Computed values

AlMeCl2 adsorbed on amorphous SiO2 with 4.1 OH per nm², molecular adsorption, coverage 0.69 nm⁻² by r2SCAN+rVV10 (remark: one small patch, and a learned potential made the glass; the surface is metastable, as it has a lower form) => shortest bond from adsorbate Al to surface O 1.87 Å, shortest hydrogen bond (O-H···Cl, from the surface's H to the acceptor) 2.28 Å, largest change in Al-Cl bond length on adsorption 0.096 Å, largest change in Al-C bond length on adsorption 0.005 Å, largest change in C-H bond length on adsorption 0.003 Å
bare Ru(0001) surface, reaction Hf(OtBu)4 → Hf(OtBu)3* + OtBu* (Hf(OtBu)4 = tetrakis(tert-butoxo)hafnium) at a full inhibitor layer of 3-hexyne (bound by hexyne → C6H9* + ½ H2; 3.2 per nm²), cell footprint 1.57 nm² by r2SCAN+rVV10 (remark: not checked against measurements; from a constrained structure, not a true saddle; the inhibitors move aside, over an unknown barrier) => transition-state energy (relative to the separated reactants) 4.30 eV, activation barrier (from the adsorbed state) 5.32 eV, shift of the transition-state energy by the inhibitor (inhibited less uninhibited surface, each at its best site) 6.74 eV
elemental silicon, Tc interstitial defect, μ_tot(q = +1) = 0 μB, μ_tot(q = 0) = 1 μB by HSE06 => mass-weighted displacement ΔQ between the charge states (+1/0) 0.41 amu^½ Å, largest displacement of an atom between the charge states (+1/0) 0.01 Å
low-density non-crystalline InGaZnO4 (mass density 5.53 g/cm³), O atom (bonded to 3 In and 1 Zn; 3.19 Å from the defect) at interstitial H (charge -1; as H on metal; nearest metals In at 1.8 Å, In at 2.3 Å, Ga at 3.2 Å, Zn at 3.5 Å and Ga at 3.5 Å) by HSE06 on r2SCAN geometries (remark: such values missed their lab check; a learned potential made the glass; usually not the lowest form at this charge) => quadrupole coupling C_Q of ¹⁷O -1.98 MHz
Pd at the Σ5 (310)[001] symmetric tilt grain boundary in fcc Cu, one solute atom per 0.81 nm² by r2SCAN (remark: only its sign was checked against measurements) => Rice-Wang change in the work of separation per solute atom (negative if embrittling) (solute left where the cleavage finds it) 0.39 eV, change in the work of separation per area (solute left where the cleavage finds it) 0.08 J/m²
hydroxylated m-HfO2(-111) (2.3 terminal OH/nm², 2.3 bridging OH/nm²), reaction O-H* + HfCl4 → O-HfCl3* + HCl, cell footprint 1.31 nm² by r2SCAN+rVV10 (remark: this method missed its lab check on barriers; the saddle may be that of another motion) => activation barrier (from the adsorbed state) 0.55 eV, transition-state energy (relative to the separated reactants) -2.48 eV, largest barrier from a minimum on the path itself 0.62 eV
gaseous Co(C2Me2)(CO)(NO)⁻, doublet, anion of: (2-butyne)(carbonyl)(nitrosyl)cobalt by ωB97X-D3(BJ) => zero-point energy 2.728 eV
dissociation of adsorbed Si2H6 into 2 adsorbed SiH3 on Mo(110) with 4.5 preadsorbed N(CH3)2 per nm², 1.12 nm² of surface per periodic cell by rev-vdW-DF2 (remark: this method missed its lab check on clean surfaces' barriers; it may split as it lands; only an estimate, as no saddle converged) => activation barrier from the adsorbed reactant 0.84 eV
In-Ga-Zn oxide (amorphous, 1:3:6 metal atomic ratio), O atom (bonded to 1 Ga and 2 Zn; to 1 Ga and 3 Zn without the defect; 2.98 Å from the defect) at interstitial H (charge +1; as a hydroxyl; nearest metals Zn at 2.4 Å, Ga at 2.5 Å, Zn at 2.6 Å, Zn at 2.8 Å and Zn at 2.9 Å) by r2SCAN (remark: not checked against measurements; a learned potential made the glass; without the cell's charged background, about 0.2 eV higher per unit of positive charge; with the core hole its sign may differ) => initial-state O 1s binding-energy shift (relative to its element's mean in the defect-free film) 0.04 eV, initial-state O 1s binding-energy shift (relative to the same atom without the defect) 0.03 eV
In-Ga-Zn oxide (amorphous, 2:1:2 metal atomic ratio), O atom (neighbours Zn at 1.95 Å (which has 4 O), In at 2.17 Å (5 O), In at 2.23 Å (6 O), In at 2.23 Å (4 O); 3.13 Å from the defect) at an O vacancy holding one H (charge 0; as H on metal; the missing O was bonded to 2 In and 1 Zn; nearest metals Zn at 1.8 Å, In at 2.1 Å, In at 2.4 Å, Zn at 2.9 Å and Ga at 3.6 Å) by LAK on r2SCAN geometries (remark: a learned potential made the glass; this form is never the stable one in HSE06) => net s spin on the atom (in its PAW sphere) 0.005 electrons, net p spin on the atom (in its PAW sphere) 0.063 electrons
gas-phase reaction AlMe3 + HF → AlMe2F + CH4 by PBE0-D3(BJ) => reaction enthalpy at 298 K -188.4 kJ/mol, reaction entropy at 298 K and 1 bar 2 J/(mol K)
the reaction CH2CNCH* → CHCNCH* + H* on Ir(111) by RPBE//rev-vdW-DF2 (remark: not checked against measurements) => reaction energy (each species adsorbed separately) -0.17 eV
non-crystalline AlOF, reaction Al(CH3)2* + F* → Al vacancy + AlF(CH3)2(g) at a top Al atom (originally bonded to 4 F and 2 O), on a reconstructed surface, cell area 1.39 nm² by RPBE//r2SCAN+rVV10 (remark: not checked against measurements; a state may be metastable; one site of one small amorphous model) => desorption energy of the etch product 1.27 eV
rutile TiO2 (P42/mnm), Bi on Ti's site by HSE06 (remark: spin-orbit coupling matters here, and is left out; the host's gap is unsure; this method missed its lab check) => transition level above valence band (+1/-1) 1.99 eV, transition level below conduction band (+1/-1) 1.42 eV
non-crystalline Al2O3, one Ne atom, most favorable site in one cell, center to nearest glass atom 2.49 Å before insertion, shortest contact after insertion 2.62 Å for Ne–Al by rev-vdW-DF2 on r2SCAN+rVV10 geometries (remark: not checked against measurements; a learned potential made the glass) => solution energy (from the free gas, negative if bound) 0.26 eV
a-In-Ga-O (cation ratio In:Ga = 1:1), Ga atom (bonded to 4 O; 2.68 Å from the defect) at an O vacancy holding one H (charge +1; as H on metal; the missing O was bonded to 1 In and 3 Ga; nearest metals Ga at 1.8 Å, In at 2.0 Å, Ga at 2.5 Å, Ga at 2.7 Å and Ga at 3.0 Å) by r2SCAN (remark: such values missed their lab check; a learned potential made the glass) => quadrupole coupling C_Q of ⁷¹Ga 18.7 MHz, field-gradient asymmetry η 0.61